According to DFT (r2SCAN), the nearest metal to an H on metal at an O vacancy holding one H (charge +1) in amorphous InGaO_x (In/Ga = 2/1) (remark: such values missed their lab check, which had only other elements; a learned potential made the glass; some sites include a lasting rearrangement of the glass) has a mean abs(C_Q) of ¹¹⁵In over 4 sites where the atom is In of 213 MHz, a smallest ¹¹⁵In NMR quadrupolar coupling magnitude C_Q among 4 sites where the atom in question is indium of 111 MHz, a highest absolute value of C_Q(¹¹⁵In) across 4 sites occupied by indium of 291 MHz and a 1σ variation over 4 In sites in the unsigned ¹¹⁵In NMR quadrupolar coupling C_Q of 78 MHz.
At the LAK on r²SCAN geometries level, a metal with a share of the trapped electrons at interstitial H (charge -1; with two electrons trapped on metals) in amorphous InGaO_x (In/Ga = 1/2) (remark: such values missed their lab check, which had only other elements; a learned potential made the glass; some sites may ionize in a larger cell; most sites include a lasting rearrangement of the glass; most sites are probably less stable than at charge +1) shows a mean abs(C_Q) of ¹¹⁵In over 12 sites where the atom is In of 283 MHz, a smallest ¹¹⁵In NMR quadrupolar coupling magnitude C_Q among 12 sites where the atom in question is indium of 139 MHz, a highest absolute value of C_Q(¹¹⁵In) across 12 sites occupied by indium of 436 MHz, a 1σ variation over 12 In sites in the unsigned ¹¹⁵In NMR quadrupolar coupling C_Q of 77 MHz, a ¹¹⁵In NMR quadrupolar coupling magnitude abs(C_Q), averaged over the 3 sites with 3 In–O bonds each of 375 MHz and a ¹¹⁵In NMR quadrupolar coupling magnitude abs(C_Q), averaged over the 5 sites with 4 In–O bonds each of 281 MHz.
At the HSE06 on r²SCAN geometries level, a metal with a share of the trapped electrons at interstitial H (charge -1; with two electrons trapped on metals) in underdense amorphous InGaZnO4 of density 4.75 g/cm³ (remark: such values missed their lab check, which had only other elements; a learned potential made the glass; some sites may ionize in a larger cell; some sites include a lasting rearrangement of the glass; most sites are probably less stable than at charge +1) shows a mean abs(C_Q) of ¹¹⁵In over 32 sites where the atom is In of 333 MHz, a smallest ¹¹⁵In NMR quadrupolar coupling magnitude C_Q among 32 sites where the atom in question is indium of 165 MHz, a highest absolute value of C_Q(¹¹⁵In) across 32 sites occupied by indium of 518 MHz, a 1σ variation over 32 In sites in the unsigned ¹¹⁵In NMR quadrupolar coupling C_Q of 87 MHz, a ¹¹⁵In NMR quadrupolar coupling magnitude abs(C_Q), averaged over the 6 sites with 2 In–O bonds each of 381 MHz and a ¹¹⁵In NMR quadrupolar coupling magnitude abs(C_Q), averaged over the 17 sites with 3 In–O bonds each of 343 MHz.
According to DFT (r2SCAN), a metal with a share of the trapped electrons at interstitial H (charge -1; with two electrons trapped on metals) in non-crystalline In–Ga–Zn oxide with [In]:[Ga]:[Zn] = 3:1:1 (remark: such values missed their lab check, which had only other elements; a learned potential made the glass; most sites may ionize in a larger cell; most sites include a lasting rearrangement of the glass; most sites are probably less stable than at charge +1) has a ¹¹⁵In NMR quadrupolar coupling magnitude abs(C_Q), averaged over the 5 sites with 5 In–O bonds each of 179 MHz.
According to DFT (r2SCAN), a metal with a share of the trapped electrons at an O vacancy (charge 0) in non-crystalline In–Ga–Zn oxide with [In]:[Ga]:[Zn] = 3:1:2 (remark: such values missed their lab check, which had only other elements; a learned potential made the glass; some sites may ionize in a larger cell; some sites include a lasting rearrangement of the glass) has a mean abs(C_Q) of ¹¹⁵In over 21 sites where the atom is In of 238 MHz, a smallest ¹¹⁵In NMR quadrupolar coupling magnitude C_Q among 21 sites where the atom in question is indium of 96 MHz, a highest absolute value of C_Q(¹¹⁵In) across 21 sites occupied by indium of 562 MHz, a 1σ variation over 21 In sites in the unsigned ¹¹⁵In NMR quadrupolar coupling C_Q of 118 MHz, a ¹¹⁵In NMR quadrupolar coupling magnitude abs(C_Q), averaged over the 5 sites with 3 In–O bonds each of 332 MHz and a ¹¹⁵In NMR quadrupolar coupling magnitude abs(C_Q), averaged over the 9 sites with 4 In–O bonds each of 254 MHz.
At the LAK on r²SCAN geometries level, the metal atom (of those within 4 Å) whose 1s level changes most at interstitial H (charge +1) in amorphous InGaO_x (In/Ga = 3/1) (remark: such values missed their lab check, which had only other elements; a learned potential made the glass; some sites include a lasting rearrangement of the glass) shows a mean abs(C_Q) of ¹¹⁵In over 12 sites where the atom is In of 173 MHz, a smallest ¹¹⁵In NMR quadrupolar coupling magnitude C_Q among 12 sites where the atom in question is indium of 54 MHz, a highest absolute value of C_Q(¹¹⁵In) across 12 sites occupied by indium of 326 MHz, a 1σ variation over 12 In sites in the unsigned ¹¹⁵In NMR quadrupolar coupling C_Q of 79 MHz, a ¹¹⁵In NMR quadrupolar coupling magnitude abs(C_Q), averaged over the 4 sites with 5 In–O bonds each of 109 MHz and a ¹¹⁵In NMR quadrupolar coupling magnitude abs(C_Q), averaged over the 7 sites with 6 In–O bonds each of 218 MHz.
According to DFT (r2SCAN), the metal atom (of those within 4 Å) whose 1s level changes most at an O vacancy (charge +2) in amorphous InZnO_x (In/Zn = 2/1) (remark: such values missed their lab check, which had only other elements; a learned potential made the glass; some sites include a lasting rearrangement of the glass) has a mean abs(C_Q) of ¹¹⁵In over 5 sites where the atom is In of 225 MHz, a smallest ¹¹⁵In NMR quadrupolar coupling magnitude C_Q among 5 sites where the atom in question is indium of 168 MHz, a highest absolute value of C_Q(¹¹⁵In) across 5 sites occupied by indium of 345 MHz and a 1σ variation over 5 In sites in the unsigned ¹¹⁵In NMR quadrupolar coupling C_Q of 69 MHz.
According to HSE06 on r²SCAN geometries, the nearest metal to an H on metal at an O vacancy holding two H (charge 0) in non-crystalline In–Ga–Zn oxide with [In]:[Ga]:[Zn] = 5:1:3 (remark: such values missed their lab check, which had only other elements; a learned potential made the glass; some sites include a lasting rearrangement of the glass) has a mean abs(C_Q) of ¹¹⁵In over 6 sites where the atom is In of 299 MHz, a smallest ¹¹⁵In NMR quadrupolar coupling magnitude C_Q among 6 sites where the atom in question is indium of 188 MHz, a highest absolute value of C_Q(¹¹⁵In) across 6 sites occupied by indium of 462 MHz and a 1σ variation over 6 In sites in the unsigned ¹¹⁵In NMR quadrupolar coupling C_Q of 108 MHz.
According to DFT (r2SCAN), a metal with a share of the trapped electrons at interstitial H (charge -1; with two electrons trapped on metals) in non-crystalline In–Ga–Zn oxide with [In]:[Ga]:[Zn] = 2:2:1 (remark: such values missed their lab check, which had only other elements; a learned potential made the glass; some sites may ionize in a larger cell; some sites aren't minima in HSE06; some sites include a lasting rearrangement of the glass; most sites are probably less stable than at charge +1) has a ¹¹⁵In NMR quadrupolar coupling magnitude abs(C_Q), averaged over the 11 sites with 5 In–O bonds each of 219 MHz.
According to DFT (r2SCAN), the metal atom (of those within 4 Å) whose 1s level changes most at interstitial H (charge +1) in non-crystalline In–Ga–Zn oxide with [In]:[Ga]:[Zn] = 10:1:1 (remark: such values missed their lab check, which had only other elements; a learned potential made the glass; some sites aren't minima in HSE06; some sites include a lasting rearrangement of the glass) has a mean abs(C_Q) of ¹¹⁵In over 10 sites where the atom is In of 194 MHz, a smallest ¹¹⁵In NMR quadrupolar coupling magnitude C_Q among 10 sites where the atom in question is indium of 73 MHz, a highest absolute value of C_Q(¹¹⁵In) across 10 sites occupied by indium of 287 MHz, a 1σ variation over 10 In sites in the unsigned ¹¹⁵In NMR quadrupolar coupling C_Q of 78 MHz, a ¹¹⁵In NMR quadrupolar coupling magnitude abs(C_Q), averaged over the 3 sites with 5 In–O bonds each of 244 MHz and a ¹¹⁵In NMR quadrupolar coupling magnitude abs(C_Q), averaged over the 6 sites with 6 In–O bonds each of 165 MHz.
According to LAK on r²SCAN geometries, a metal with a share of the trapped electrons at interstitial H (charge -1; with two electrons trapped on metals) in amorphous InZnO_x (In/Zn = 5/1) (remark: such values missed their lab check, which had only other elements; a learned potential made the glass; most sites may ionize in a larger cell; most sites include a lasting rearrangement of the glass; most sites are probably less stable than at charge +1) has a mean abs(C_Q) of ¹¹⁵In over 13 sites where the atom is In of 260 MHz, a smallest ¹¹⁵In NMR quadrupolar coupling magnitude C_Q among 13 sites where the atom in question is indium of 122 MHz, a highest absolute value of C_Q(¹¹⁵In) across 13 sites occupied by indium of 422 MHz, a 1σ variation over 13 In sites in the unsigned ¹¹⁵In NMR quadrupolar coupling C_Q of 86 MHz, a ¹¹⁵In NMR quadrupolar coupling magnitude abs(C_Q), averaged over the 4 sites with 3 In–O bonds each of 324 MHz and a ¹¹⁵In NMR quadrupolar coupling magnitude abs(C_Q), averaged over the 3 sites with 4 In–O bonds each of 212 MHz.